rVV10 predicts that a free-standing 2D crystal of NiV2Se6 [#12] (2 layers) has a cleavage energy E_cl of 0.5 J/m².
r²SCAN+D3(BJ) gives a free-standing 2D crystal of SiSe [#36] (3 layers) a cleavage energy E_cl of 0.3 J/m².
r²SCAN+D3(BJ) gives a sheet of BaSbSe2F [P21/c] (2 layers) a cleavage energy E_cl of 0.3 J/m².
rVV10 predicts that a free-standing 2D crystal of HfPtSe2Te2 [#8] (3 layers) has a cleavage energy E_cl of 0.5 J/m².
r²SCAN+rVV10 predicts that a free-standing 2D crystal of Cu2MoSe4 [#121] (2 layers) has a cleavage energy E_cl of 0.4 J/m².
rVV10 predicts that a sheet of VTe5 [Cmcm] (1 layer) has a cleavage energy E_cl of 0.3 J/m².
HSE06+D3 gives a sheet of RuSe2 [C2/m] (3 layers) a cleavage energy E_cl of 0.3 J/m².
rVV10 gives a free-standing 2D crystal of Y2CI2 [#164] (2 layers) a cleavage energy E_cl of 0.3 J/m².
r²SCAN+rVV10+SOC gives a free-standing 2D crystal of HfTaS2Se2 [#12] (4 layers) a cleavage energy E_cl of 0.4 J/m².
r²SCAN+D3(BJ) predicts that a free-standing 2D crystal of NbSn2S6 [#162] (3 layers) has a cleavage energy E_cl of 0.3 J/m².
rev-vdW-DF2 gives a free-standing 2D crystal of N2SI2 [#14] (1 layer) a cleavage energy E_cl of 0.2 J/m².
vdW-DF gives a free-standing 2D crystal of In2Ga2Se3Te [#6] (2 layers) a cleavage energy E_cl of 0.2 J/m².
rVV10 gives a free-standing 2D crystal of Sn2Ge2S3Se5 [#6] (2 layers) a cleavage energy E_cl of 0.4 J/m².
HSE06+D3 gives a free-standing 2D crystal of ZrPt2Se5Te [#8] (3 layers) a cleavage energy E_cl of 0.3 J/m².
r²SCAN+D3(BJ) predicts that a free-standing 2D crystal of Zr3TaSe7Te [#8] (1 layer) has a cleavage energy E_cl of 0.4 J/m².
DFT (LDA) predicts that a sheet of LiScI4 [C2/m] (2 layers) has a cleavage energy E_cl of 0.2 J/m².